With DFT-PBE, we obtain for Na8Li3InPb4 (P-6m2) an average DOS within approximately ±0.4 eV of the Fermi level of 0.491 states/eV per atom.
Calculations on NaLiSn4O6 (P-3m1) with DFT (LDA) yield an average DOS within approximately ±0.4 eV of the Fermi level of 0.263 states/eV per atom.
With DFT-PBEsol, we obtain for Ti4TaNb2Al9 (Pmmm, orthorhombic) (+1% biaxial strain parallel to (010)) an average DOS within approximately ±0.4 eV of the Fermi level of 0.607 states/eV per atom.
With DFT-PBE, we obtain for NbWSn2S8 (P3m1, trigonal) (at p = 6 GPa) (remark: doubtful) an average DOS within approximately ±0.4 eV of the Fermi level of 0.265 states/eV per atom.
Calculations on Nb7Co6 (R-3m, rhombohedral) (+4.5% biaxial strain parallel to (0001)) with DFT (LDA) yield an average DOS within approximately ±0.4 eV of the Fermi level of 1.157 states/eV per atom.
Calculations on ordered Zr0.5Ti0.5SnSe4 (P2/m, monoclinic) with optB88-vdW yield an average DOS within approximately ±0.4 eV of the Fermi level of 0.317 states/eV per atom.
With DFT-PBE, we obtain for Hf5ZrN6 (P-62m, hexagonal) (uniaxial strain ∥ [0001]: +2.25%) an average DOS within approximately ±0.4 eV of the Fermi level of 0.293 states/eV per atom, an E_strain of 8.798 meV/atom and a stress along the uniaxial loading direction (positive for tension) of 10.53 GPa.
With DFT-PBE, we obtain for Cu2GeTe3 (Cc, monoclinic) an average DOS within approximately ±0.4 eV of the Fermi level of 0.321 states/eV per atom.
With TPSS, we obtain for CrMoN2 (P3m1, trigonal) (-3% uniaxial deformation along [1-100], cell otherwise fixed) an average DOS within approximately ±0.4 eV of the Fermi level of 0.519 states/eV per atom, an E_strain of 15.27 meV/atom and a stress along the uniaxial loading direction (positive for tension) of -18.22 GPa.
With DFT-PBEsol, we obtain for In (R-3m, rhombohedral) (remark: doubtful) an average DOS within approximately ±0.4 eV of the Fermi level of 0.468 states/eV per atom.
Calculations on LiMnSeTe (Cm) (-3% uniaxial strain along [100]) with DFT-PBE yield an average DOS within approximately ±0.4 eV of the Fermi level of 0.260 states/eV per atom and a largest local magnetic moment (spin contribution) of 4.294 μB.
With DFT-r2SCAN, we obtain for ordered NbTiSe2.5Te1.5 (Pm, monoclinic) an average DOS within approximately ±0.4 eV of the Fermi level of 0.504 states/eV per atom.
Calculations on HfVN2 (P4/mmm, tetragonal) (magnetic moments reversed on every other (110) plane) with DFT-PBEsol yield an average DOS within approximately ±0.4 eV of the Fermi level of 0.663 states/eV per atom and a relative energy vs. FM start of -22.27 meV per V atom.
Calculations on Nb3Te4 (P6_3/m, hexagonal) (uniaxial strain ∥ [1-100]: -1%) with DFT-r2SCAN yield an average DOS within approximately ±0.4 eV of the Fermi level of 0.384 states/eV per atom, an E_strain of 0.594 meV/atom and a stress along the uniaxial loading direction (positive for tension) of -0.711 GPa.
Calculations on ordered NbS0.75Se1.25 (P3m1, trigonal) with GFN1-xTB (tight binding) (remark: doubtful: the average over energy may be far from the value at the Fermi level itself, and can even change the other way) yield an average DOS within approximately ±0.4 eV of the Fermi level of 1.042 states/eV per atom.
With DFT-PBE, we obtain for CrSn2 (Fddd, orthorhombic) (remark: not the ground state) an average DOS within approximately ±0.4 eV of the Fermi level of 0.882 states/eV per atom, a spin polarization near the Fermi level of 23.76 % and a largest local magnetic moment (spin contribution) of 1.378 μB.